1. AuBiO2 (Cmcm): HSE calculated band gap 1.48 eV
2. HfZrO4 (Cmmm): r²SCAN calculated band gap 4.18 eV